Calculated properties

r2SCAN on HSE06 geometries run on wurtzite AlN in P63mc, Hf on Al's site next to S on N's site, charge +1, spin 1/2, about Cs symmetry, nucleus: Hf with 4 N at 2.03 to 2.40 Å and 1 S at 2.41 Å, part of the defect and with the most spin finished: net spin on the atom (in its Voronoi cell) = 0.499 electrons
r2SCAN+rVV10 run on DMATMS/Ag(111) adsorption system with a bare substrate surface, intact molecule, surface coverage 0.87 nm^-2 finished: net Bader charge on the adsorbate = -0.01 e, work function change on adsorption = -0.85 eV
HSE06 run on interstitial O near the a-HfO2/a-In2O3 interface, 2.5 Å from interface 1 on the a-HfO2 side, q = +2: 2 Hf + 1 O neighbours, q = -2: 3 Hf neighbours, EF = E_VBM(a-In2O3), O2 molecule as reference (remark: one site in one model; its depth differs with its charge; not checked against measurements) finished: formation energy (charge +2) = -1.31 eV
RPBE//rev-vdW-DF2 run on atomic H adsorbed on Ru/Si-terminated CsCl-type RuSi(110) precovered with 12.3 Si per nm², 0.97 nm² cell (remark: the same calculation in rev-vdW-DF2 missed its lab check on clean surfaces) finished: formation energy (against H2(g)) = -0.17 eV, change in adsorption energy from the clean surface (positive if weaker) = -0.08 eV
r2SCAN run on non-crystalline In–Ga–Zn oxide with [In]:[Ga]:[Zn] = 1:4:1, O atom (bonded to 1 In, 1 Ga and 1 Zn; 2.66 Å from the defect) at interstitial H (charge -1; as H on metal; nearest metals In at 1.8 Å, Ga at 2.2 Å, Ga at 2.5 Å, Ga at 2.7 Å and In at 2.8 Å) (remark: not checked against measurements; a learned potential made the glass; usually not the lowest form at this charge; includes a lasting rearrangement of the glass; without the cell's charged background, about 0.2 eV higher per unit of positive charge; with the core hole its sign may differ) finished: initial-state O 1s binding-energy shift (relative to its element's mean in the defect-free film) = 0.31 eV, initial-state O 1s binding-energy shift (relative to the same atom without the defect) = 0.15 eV
LAK on r2SCAN geometries run on Br-substituted In2O3 (Ia-3, 1.04% of O atoms replaced, dopant density 4.8×10²⁰ cm⁻³), periodically repeated neutral dopants, lattice constants fixed at the undoped r2SCAN values, no SOC (remark: not checked against measurements) finished: Fermi level above the conduction band edge (undoped host with as many electrons in jellium) = 0.814 eV
HSE06 run on baddeleyite-type HfO2, defect pair of a tungsten-for-hafnium substitution and a hafnium-site vacancy (W(Hf)–V(Hf)), μ_tot(q = 0) = 0 μB, μ_tot(q = -1) = 1 μB (remark: one charge is never the lowest (negative U); such values missed their lab check) finished: relaxation energy (charge -1, from the geometry of charge 0) = 3.11 eV
r2SCAN+rVV10 run on Ti at the coincidence interface of Ir(111) with two sheets of graphene, one solute atom per 0.83 nm², matched at 13:16 surface cells, rotated by 13.9°, graphene strained by -0.5% and -0.5% (remark: not checked against measurements; an idealized interface, with no sites tried inside the graphene) finished: free-surface segregation energy from a substitutional site in bulk Ir (negative if bound) (solute on the Ir fracture surface) = -0.54 eV